Computed values

With HISS, we obtain for substitutional molybdenum on the indium site neighboring hydrogen in an interstitial position (Mo<sub>In</sub>–H<sub>i</sub>) in bixbyite In<sub>2</sub>O<sub>3</sub> in Ia-3 (In site in a shell of 6 O, mean radius 2.19 Å, charge states +3 and +2 with net moments of 1 μB and 2 μB respectively) (remark: the pair isn't bound at some charges) a ΔQ (+3/+2) of 2.13 amu^½ Å and a largest shift in atomic position between the relaxed +3 and +2 charge states of 0.20 angstrom. With PBEsol on r²SCAN geometries, we obtain for Ag_Ta in a-Ta<sub>39</sub>Al<sub>14</sub>N<sub>47</sub> (site-averaged) (remark: not checked against measurements; a learned potential made the glass; some hops don't start from their lowest state; sites were chosen for an easy hop of the host's atom) an activation barrier for a jump into an adjacent vacant Ta site of 0.43 eV. With optB88-vdW//rev-vdW-DF2, we obtain for the reaction Ti(N(CH3)2)4* → Ti(N(CH3)2)3* + N(CH3)2* on Si-terminated C54-TiSi2(111) precovered with 3.9 N(CH3)2 per nm² (simulation cell of 1.82 nm² in the surface plane) (remark: the same calculation in rev-vdW-DF2 missed its lab check on clean surfaces' barriers; the search may have missed a lower arrangement of the layer) an intrinsic activation energy of the surface step, from the adsorbed reactant of 2.32 eV and a transition-state level on the energy profile, with the gas-phase reactant as zero of 1.46 eV. With RPBE//r²SCAN+rVV10, we obtain for the reaction MoCl5 → MoCl4* + Cl* (dissociative adsorption) on bare Ag(111) (1.15 nm² cell) (remark: r2SCAN+rVV10 missed its lab check on barriers) an activation barrier from the adsorbed state of 0.31 eV, a transition-state energy relative to the separated reactants of -0.07 eV and a reverse activation barrier E<sub>a</sub>(rev) of 0.06 eV. Calculations on the reaction MoH2Cp2* + O* → MoH2(Cp)* + cyclo[CH(O)CHCHCHCH]* on Mo(110) precovered with 6.8 O per nm² (simulation cell of 1.75 nm² in the surface plane) with harmonic transition-state theory on optB88-vdW//rev-vdW-DF2 (remark: the same calculation in rev-vdW-DF2 missed its lab check on clean surfaces' barriers; an adsorbate's ring lies on the surface, and has nearly left its metal; the barrier may be far too high, as the path may not begin at the reactant's lowest pose; the barrier may be too low, as DFT didn't follow the whole path; DFT didn't follow the whole path; may be too fast, as any rise to the separated fragments isn't counted) yield a log10 of the forward rate coefficient in s⁻¹ per surface site at 200 °C, for unit coverages of the reactants of -5.6, a log10 of the forward rate coefficient in s⁻¹ per surface site at 300 °C, for unit coverages of the reactants of -2.4 and a log10 of the forward rate coefficient in s⁻¹ per surface site at 400 °C, for unit coverages of the reactants of -0.1. Calculations on the homogeneous gas-phase protolytic reaction between NbF<sub>5</sub> and PH<sub>3</sub> producing Nb(PH<sub>2</sub>)F<sub>4</sub> and HF with ωB97M-V//ωB97X-D3(BJ) yield an Eckart transmission coefficient for the highest-energy transition state at 100 °C of 1.3, an Eckart transmission coefficient for the highest-energy transition state at 200 °C of 1.2, an Eckart transmission coefficient for the highest-energy transition state at 300 °C of 1.1 and an Eckart transmission coefficient for the highest-energy transition state at 400 °C of 1.1. Calculations on substitutional aluminum on the hafnium site neighboring lithium in an interstitial position (Al<sub>Hf</sub>–Li<sub>i</sub>) in monoclinic HfO<sub>2</sub> in P2<sub>1</sub>/c (q = 0) with r2SCAN meta-GGA yield an O Bader charge (mean of 2 atoms, 1.6 Å from defect centre) of -1.44 e, a Bader atomic charge at a single O site (distance to defect centre: 1.8 Å) of -1.42 e, a mean Bader charge on the 2 O atoms in the lower-valued of 2 groups at 2.7 Å from the defect centre of -1.42 e, an O QTAIM charge (single atom, 2.7 Å from the defect centre, higher-valued of 2 site types there) of -1.30 e, a Bader charge of one O atom 2.8 Å from the defect center (lower value of the 2 types at that distance) of -1.45 e and an O QTAIM charge (single atom, 2.8 Å from the defect centre, higher-valued of 2 site types there) of -1.34 e. With binary-encounter-Bethe (BEB) theory on Hartree-Fock orbitals with an ωB97M-V threshold, we obtain for gaseous FeCpEt(CO) (name: carbonyl(cyclopentadienyl)(ethyl)iron) (remark: not checked against measurements; a ground state's spin is unsure) a σ<sub>ion</sub> (total, electron impact, 8 eV) of 0.108 Å², a σ<sub>ion</sub> (total, electron impact, 10 eV) of 0.664 Å² and a σ<sub>ion</sub> (total, electron impact, 12 eV) of 1.68 Å². Calculations on the reaction O-GeI3* + H → O-GeI2* + HI (ligand's removal by a hydrogen atom; following O-H* + GeI4 → O-GeI3* + HI; the grafted Ge is bonded to one O of the surface) on OH-terminated α-cristobalite SiO<sub>2</sub>(101) with 4.9 OH nm⁻² as single silanols (periodic cell with a 1.63 nm² cross section) with r²SCAN+rVV10 yield a Δμ<sub>⊥</sub> per cell after the step vs. the surface before it (positive outward, any gas product removed) of -0.10 e Å. With LAK ΔSCF on r²SCAN geometries, we obtain for an added Si atom (bonded to 8 Mo at 2.47 to 3.05 Å; 0.4 Å into the electrode from the electrode's outer plane) at Si on Mo's site (0.4 Å into the electrode from the electrode's outer plane) in a stack of monoclinic HfO<sub>2</sub>(010) sandwiched between Mo(110) electrodes with 5.6 additional O atoms/nm² (remark: atoms' shifts narrowly missed their lab check; one small model of the interface; includes a wider rearrangement of the stack) a Si 2p BE (vs. E<sub>F</sub>, calibrated to one measured line) of 99.18 eV. Calculations on a parallel bilayer of BN sliding from Ab Bc to Ab Ca stacking (at -1% biaxial strain, sites lettered from the bottom, anions in capitals) with rev-vdW-DF2 (remark: not checked against measurements) yield a peak shear stress between the layers of 259 MPa. Calculations on a Cl atom (bonded to Si, and to Ir of the surface) of intact adsorbed SiMe2Cl2 on Ir(111) with one fcc-bound O atom per four top-layer Ir atoms (2×2 periodicity) (adsorption density 0.98 nm⁻²) with RPBE ΔSCF on r²SCAN+rVV10 geometries (remark: its lab check passed, but had no case like this; at best metastable, as a reacted form is lower) yield a Cl 2p3/2 binding energy (referenced to the Fermi level, calibrated to one measured line) of 199.32 eV. With r²SCAN ΔSCF on r²SCAN+rVV10 geometries, we obtain for a C atom (bonded to 3 H and Al; one of 2 alike) of intact adsorbed AlMe2(OiPr) on bare GaN(10-10) (coverage 1.01 per nm²) (remark: not checked against measurements; at best metastable, as a reacted form is lower) a C 1s binding energy shift relative to C bonded to 3 H and Al in gas-phase AlMe2(OiPr) of -1.81 eV, an initial-state part of the C 1s shift (relative to C bonded to 3 H and Al in gaseous AlMe2(OiPr)) of -0.51 eV and a screening contribution to the C 1s CLS vs. C bonded to 3 H and Al in gas-phase dimethylaluminum isopropoxide of -1.30 eV. Calculations on the band of the less bonded S-H stretch of hydrogen-bonded SH2 bonded to Zn (2 modes per cell) at the reacting site before the step S-H* + MoO2Cl2 → S-MoO2Cl* + HCl on one-third dissociated H<sub>2</sub>S monolayer on zinc-blende ZnS(110) (one molecule per surface Zn, fragments SH and H) (lateral cell size 1.2 nm²) with rev-vdW-DF2 yield an ω<sub>harm</sub> (intensity-weighted mean) of 2341 cm^-1. With r2SCAN meta-GGA, we obtain for a Ga atom (bonded to 4 O; 3.56 Å from the defect) at an O vacancy holding one H (charge +1; as H on metal; the missing O was bonded to 3 Ga; nearest metals Ga at 1.8 Å, Ga at 2.1 Å, Ga at 2.4 Å, Ga at 3.2 Å and Ga at 3.5 Å) in glassy Ga<sub>2</sub>O<sub>3</sub> (remark: not checked against measurements; a learned potential made the glass; without the cell's charged background, about 0.2 eV higher per unit of positive charge; with the core hole its sign may differ) a Ga 1s XPS binding energy shift (initial-state approximation) referenced to the mean of all Ga sites in the defect-free film of 0.28 eV and a ΔE<sub>B</sub>(Ga 1s, initial state) with respect to the same site in the defect-free cell of 0.12 eV. With DFT (PBEsol), we obtain for NbN in Fm-3m (at a constant hydrostatic tensile stress of 2 GPa) (remark: in r2SCAN the structure is unstable, or nearly so, even before it's strained) an a of 4.389 angstrom. Experimentally, NbN (fcc, Fm-3m) at ambient pressure has a = 4.392 Å (stoichiometric).